Computed values

HSE06 on r²SCAN geometries gives an O atom (bonded to 1 In, 1 Ga and 1 Zn; 2.54 Å from the defect) at an O vacancy holding one H (charge +1; as H on metal; the missing O was bonded to 1 In and 2 Zn; nearest metals Zn at 2.0 Å, In at 2.1 Å, Zn at 2.3 Å, Ga at 2.8 Å and Ga at 3.0 Å) in amorphous form of InGaZnO<sub>4</sub> (remark: such values missed their lab check; a learned potential made the glass) a C_Q (e²qQ/h) of ¹⁷O of 5.91 MHz.